Simulation summary

AlB2N2P (space group I-4m2, #119), (100) face, 8.9 Å film; HSE06; EA 3.5 eV
WMoS4 (tungsten molybdenum sulfide) (space group Pc, #7), 2D form, 2 layers; HSEsol; EA 3.9 eV
CaZnGe (calcium zinc germanide) (space group P6_3/mmc, #194), (11-20) face, 8.5 Å film; HSE06; EA 3.2 eV
YCuS2 (yttrium copper sulfide) (space group Pnma, #62), (100) face, 13.3 Å film; r2SCAN; EA 3.5 eV
InMnGaF6 (indium manganese gallium fluoride) (space group P312, #149), (11-20) face, 8.1 Å film; r²SCAN+rVV10; EA 2.7 eV
Cs2KNiF6 (cesium potassium nickel fluoride) (space group Fm-3m, #225), (110) face, 12.5 Å film; HSE06 (remark: doubtful); EA 6.0 eV
In3N2P (space group Imm2), (100) surface, 5.6 Å film; r2SCAN; EA 4.4 eV
Bi2STeI2 (space group Pm, #6), 2D form, 1 layer; r²SCAN+D3(BJ) (remark: doubtful); EA 4.6 eV
Rb-Na-Tl-Bi compound RbNaTlBi, film, in (11-20) orientation,, about 11 Å thick (on the ordered crystal's own axes), with Li for the outermost Na; PBEsol; EA 2.5 eV
Cs2Zn2STe2 (space group C2/m, #12), (110) face, 8.2 Å film; LDA; EA 1.9 eV
SrRu2O6 (strontium ruthenium oxide) (space group P-31m, #162), (11-20) face, 10.5 Å film; HSE06 (remark: doubtful: the k-points may have missed a band edge, or a crossing of bands); EA 5.3 eV
BaScCuTe3 (space group P21/m), (110) surface, 7.6 Å film; HSE06; EA 2.8 eV
SnGeBi4Te8, point defect Sb_{Bi} (site 1 of 2) in a sheet, 25% Sb; r2SCAN; EA 4.2 eV
ullmannite-type IrBiTe, (001) face, 9.8 Å film; TASK; EA 4.3 eV
Sr2ZnPBi (space group Cmc2_1, #36), (110) face, 8.5 Å film; HSE06; EA 1.9 eV
HfSeTe (space group F-43m), (110) surface, 11.0 Å film; HISS; EA 5.0 eV
Fr2PdH6 (francium palladium hydride) (space group Fm-3m, #225), (110) face, 6.4 Å film; HSE06; EA 1.0 eV
SrCeI4 (strontium cerium iodide) (space group C2/c, #15), (100) face, 4.2 Å film; r2SCAN; EA 3.3 eV
thortveitite-type Ca2As2O7 (space group C2/m, #12), (110) face, 11.1 Å film; r2SCAN (remark: doubtful: the cells may differ in a second way, such as a distortion that only some of them made, so their differences needn't come from the stated change); EA 2.3 eV
CuAlSeTe (space group Cc), (010) surface, 16.3 Å film; BLYP; EA 3.5 eV
KHO (space group P2_1/c, #14), (010) face, 7.9 Å film; PBEsol; EA 1.0 eV
LiAgC2 (lithium silver carbide) (space group P-6m2, #187), (11-20) face, 5.6 Å film; HISS; EA 3.6 eV
InAl3As4 (space group P3m1), (11-20) surface, 8.2 Å film; N12-SX; EA 3.4 eV
TlOCl (space group Pmmn, #59), 2D form, 3 layers; HSE06+D3; EA 6.3 eV
SrMg2F6 (strontium magnesium fluoride) (space group P-31m, #162), (11-20) face, 7.9 Å film; HSEsol; EA 1.8 eV
InSbSSe2 (space group P3m1, #156), 2D form, 1 layer; r²SCAN+D3(BJ) (remark: doubtful); EA 4.4 eV
Hg3S2Te (space group Cc), (010) surface, 13.0 Å film; HSEsol; EA 4.7 eV
Bi2Sb2Ga2Te9 (space group C2/m, #12), 2D form, 2 layers; SG4; EA 4.6 eV
BiSeBr (space group P3m1, #156), 2D form, 1 layer; LDA (remark: doubtful); EA 4.8 eV
CdI2-type CaI2 (space group P-3m1), sheet, 4 layers; LDA; EA 3.2 eV
MgGa2GeO6 (space group C2/c), (100) surface, 8.3 Å film; GAM; EA 4.5 eV
SiSn (space group Pnnm, #58), (100) face, 12.0 Å film, hydrogen-capped; mBEEF; EA 3.6 eV